Simulation summary

Task: estimate the DFT (PBEsol) result for Mg2GeSiP4 [I-4].
Answer: bulk modulus 72 GPa

Task: estimate the r2SCAN meta-GGA result for ScNi2P2 (scandium nickel phosphide) [P-3m1].
Answer: lattice constant a 3.705 Å, lattice constant c 6.026 Å, density 5.199 g/cm³ and mean distance to the nearest neighbour 2.307 Å

Q: What does DD-PBE0 give for ZnSrC2O6 [R-3] ((10-10) biaxial strain, ε = +1.5%)?
A: The calculated smallest direct gap is 8.706 eV.

Q: What does r2SCANh give for Li4BaSb2 (lithium barium antimonide) [R-3m] (at the lattice parameters of Li4BaAs2)?
A: The calculated band gap is 0.9 eV.

Q: What does r2SCAN meta-GGA give for barium metatantalate [P4/mmm] (at the lattice parameters of SrTa2O6)?
A: The lowest optical phonon at the zone centre (negative if imaginary) is 68.24 cm⁻¹.

Task: estimate the vdW-DF3-opt2 result for Al4N3Sb [Pmm2] (at the lattice parameters of Al4N3As).
Answer: density of states within about 0.2 eV of the Fermi level 0.113 states/eV per atom

Q: What does DFT (PBEsol) give for Ag2SiSe2Te [Cmc21]?
A: The bulk modulus is 54 GPa.

Task: estimate the r2SCAN meta-GGA result for ZrNa2Rb2S3Se [P1] (remark: doubtful).
Answer: hole mass (harmonic mean over directions) 3.360 m_e

Task: estimate the B1WC result for antiperovskite SnCa3O [Pm-3m] ((111) biaxial strain, ε = +0.75%).
Answer: calculated band gap 0.6 eV

Task: estimate the DFT (PBEsol) result for ordered Mo0.75W0.25N2 [P-6m2].
Answer: static dielectric constant 15

Q: What does revTPSS give for Co2NiSiGe [P-6m2] (P = 6 GPa)?
A: The density of states within about 0.2 eV of the Fermi level is 0.844 states/eV per atom.

Task: estimate the DFT (PBEsol) result for CaPdO3 (calcium palladium oxide) [Cmcm] (remark: doubtful).
Answer: mean electronic relative permittivity 9.086 and long-wavelength refractive index (mean over directions) 3.014

Task: estimate the PBEsol+SOC result for the La-Pd-Ga compound La2PdGa [P4/mmm].
Answer: calculated band gap 0.0 eV

Q: What does HISS give for MgVO3 (magnesium vanadium oxide) [Cmcm] (-3% strain applied along the [001] axis)?
A: The lowest optical phonon at the zone centre (negative if imaginary) is 106.2 cm⁻¹.

Q: What does HSE06 hybrid DFT give for Cs2MgH4 [I4/mmm] (+1.6% uniaxial strain along [100], other dimensions held)?
A: The calculated smallest direct gap is 4.155 eV, the energy relative to the unstrained cell is 0.547 meV/atom and the uniaxial stress, positive in tension is 0.543 GPa.

Q: What does DFT-LDA give for Na3Ag3Sb2 (sodium silver antimonide) [R-3m]?
A: The formation energy is -0.2 eV per atom.